compound & symmetry & case & theory & remark & result \\
\hline
vacant N site near the interface of SiO2 on both polar faces of GaN & - & GaN (000-1) N-face against SiO2, interface 2, 5.9 Å into GaN, site bonded to 4 Ga & HSE06 & one site in one model; this method missed its lab check & one third of the trace of the 69Ga hyperfine tensor A, atom with the most spin, charge state 0 1343.2 MHz \\
gaseous Co(CO)2(NO)(N2) & - & name: dicarbonyl(dinitrogen)(nitrosyl)cobalt & binary-encounter-Bethe (BEB) theory on Hartree-Fock orbitals with an ωB97M-V threshold & not checked against measurements; its ionization threshold is unsure; spin-contaminated & total cross section for ionization by electron impact at 8 eV 0.00671 Å²; total cross section for ionization by electron impact at 10 eV 0.297 Å²; total cross section for ionization by electron impact at 12 eV 0.700 Å²; total cross section for ionization by electron impact at 15 eV 1.28 Å²; total cross section for ionization by electron impact at 20 eV 2.68 Å² \\
Si & P6_3/mmc & cleavage fracture on (0001) planes, lonsdaleite-type (2H) structure, cleaved between planes 2.37 Å apart & r2SCAN & - & decohesion energy without relaxation at a separation of 1.4 Å beyond the equilibrium interplanar spacing 2.593 J m⁻²; decohesion energy without relaxation at a separation of 1.9 Å beyond the equilibrium interplanar spacing 3.006 J m⁻²; decohesion energy without relaxation at a separation of 2.6 Å beyond the equilibrium interplanar spacing 3.200 J m⁻²; decohesion energy without relaxation at a separation of 3.6 Å beyond the equilibrium interplanar spacing 3.256 J m⁻²; decohesion energy for complete rigid separation 3.266 J m⁻² \\
MgF2(110) surface & - & ligand transfer F* + Sn(acac)2 → acac* + SnF(acac), which hands acac to a top Mg atom (originally bonded to 5 F), periodic surface cell, 1.58 nm² in area & r2SCAN+rVV10 & this method missed its lab check on barriers; a lower path may exist; crowded by its periodic images; the saddle may be that of another motion & E_act relative to an intermediate state 0.92 eV; TS energy relative to separated reactants -0.93 eV; reverse barrier from an intermediate 0.45 eV \\
O dangling bond (backed by one Si) near the interface of SiO2 on 3C-SiC(001) & - & 3.6 Å into the amorphous SiO2 from interface 1, Fermi level at the VBM of 3C-SiC, against H2 molecules & r2SCAN & one site in one model; its depth differs with its charge; not checked against measurements & E^f (q = -1), H-passivated site as reference 3.99 eV \\
interstitial H in amorphous In-W-O with an In/W atomic ratio of 5/1 & - & q = -1, O–H group with O–In = 2.19, 2.27, 2.32 Å and H···O = 1.67 Å to the next O & r2SCAN & a learned potential made the glass; this method's wavenumbers just missed their lab check & harmonic wavenumber of the O–H stretching mode 3350 1/cm; O-H bond length 0.983 Å; H Bader charge 0.63 e \\
luzonite Ga3AlAs4 & - & Sc on the Ga site, alloy with an ordered atomic arrangement & HSE06 & - & Sc–As nearest-neighbour bond length for charge 0 2.60 Å; scandium displacement from the lattice site in the 0 charge state 0.02 Å \\
CuAu-I ordered InGaAs2 & P-4m2 & Sn on In's site next to a vacancy of In, In and Ga in alternate (001) planes (the real alloy is mostly random), charge -2 & r2SCAN & such values missed their lab check, which had only other elements; one k-point can split like atoms by about 0.3 eV & initial-state contribution to the Ga 2p XPS binding-energy shift from the pristine crystal, averaged over 2 atoms 3.5 Å from the defect centre -0.45 eV; initial-state contribution to the Ga 2p XPS binding-energy shift from the pristine crystal, averaged over 2 atoms 3.6 Å from the defect centre -0.47 eV; initial-state contribution to the In 3d XPS binding-energy shift from the pristine crystal, averaged over 2 atoms 4.5 Å from the defect centre -0.52 eV; initial-state contribution to the Ga 2p XPS binding-energy shift from the pristine crystal, averaged over 4 atoms 5.3 Å from the defect centre -0.58 eV; initial-state In 3d core-level shift ΔE_B with respect to the perfect crystal for the atom at 6.0 Å from the defect centre -0.49 eV \\
NbAl3 intermetallic & I4/mmm & W impurity, chemical potentials bounded by the elemental phases or spontaneous vacancy formation, competing compounds not considered & PBEsol on r2SCAN geometries & the same calculation in r2SCAN missed its lab check; this route is in doubt & activation energy for Al-vacancy-mediated diffusion at equilibrium under Nb-rich conditions, referenced to the most stable site 2.98 eV; Al-rich equilibrium activation enthalpy of diffusion via V_Al, with its most stable site as the zero of energy 5.81 eV \\
HCOOH_ads on iridium (100) & - & - & rev-vdW-DF2 & - & ΔZPVE on adsorption 0.01 eV; total net Bader charge summed over the adsorbate atoms 0.03 e; adsorption-induced work function change at a coverage of one adsorbate per 1.19 nm² -0.69 eV; highest unscaled harmonic adsorbate frequency ω_max 3027 1/cm \\
Hf2Si2O5N2 glass & - & reaction Hf-O + H2 → Hf-H + H-O of one molecule with one Hf-O bond, one representative reaction site, r(Hf–O) = 2.17 Å, first shell of attacked Hf: 6 O + 1 N, of leaving O: 1 Si + 2 Hf, at 98° and 121° from the O–Hf bond & transition-state theory on r2SCAN+rVV10 & not checked against measurements; a learned potential made the glass; other bonds change too; the search is unsure in glasses with a metal; the attacked bond doesn't fully break; no tunnelling or back reaction & log10 per-bond rate (s⁻¹, equilibrated with 1 bar of gas, 400 °C) -8.1; log10 per-bond rate (s⁻¹, equilibrated with 1 bar of gas, 900 °C) -2.0 \\
antipolar Pbca phase of HfO2 with 6.25% Sn substitution on the cation sublattice & - & in-plane lattice fixed to the polar phase's (001) plane at +2% biaxial strain, most stable orientation of this phase, one Hf30Sn2O64 special quasirandom structure & r2SCAN & not checked against measurements & calculated band gap (counting any defect levels) 4.36 eV \\
2H-MoS2 & - & H interstitial, spin magnetic moments of 1 and 0 μB in charge states 0 and -1, respectively & HISS & one charge would lose its carrier to a band & configuration-coordinate difference ΔQ between the q = 0 and q = -1 equilibrium geometries 1.42 amu^½ Å; largest shift in atomic position between the relaxed 0 and -1 charge states 0.24 Å \\
Cu(dmap)2* to Cu(CH3N(CH3)CH2CH(CH2)O)(dmap)* + H* step on Al-terminated θ-CuAl2(001) at a C2H5 precoverage of 5.5 per nm² & - & 1.83 nm² cell, dmap: 1-dimethylamino-2-propoxide & RPBE//rev-vdW-DF2 & the surface itself rearranges; the layer rearranges into a higher form than its reference, and a lower one may exist & E_TS − E(gas-phase reactant) 4.52 eV; ΔE_TS relative to the clean surface (gas-phase reference for both) 5.38 eV \\
melt-quenched amorphous InGaZnO4 (quench rate 270 K/ps) & - & Zn atom (bonded to 4 O; 3.01 Å from the defect) at an O vacancy with one H 4.0 Å away (charge +1; as H on metal; the missing O was bonded to 1 In and 2 Zn; the metals nearest to the vacant site are Zn at 1.8 Å, In at 2.2 Å, Zn at 2.3 Å, In at 2.8 Å and Ga at 3.1 Å) & LAK on r2SCAN geometries & such values missed their lab check; a learned potential made the glass; includes a lasting rearrangement of the glass & zinc-67 quadrupolar coupling C_Q 23.3 MHz \\
amorphous Ga-Zn mixed oxide with a molar Ga-to-Zn ratio of 1:1 & - & O atom (bonded to 2 Ga and 1 Zn; 2.85 Å from the defect) at interstitial H (charge -1; as H on metal; nearest metals Zn at 1.7 Å, Zn at 1.7 Å, Zn at 3.2 Å, Ga at 3.3 Å and Ga at 3.3 Å) & HSE06 on r2SCAN geometries & such values missed their lab check; a learned potential made the glass; usually not the lowest form at this charge & nuclear quadrupole coupling constant C_Q of ¹⁷O 5.88 MHz \\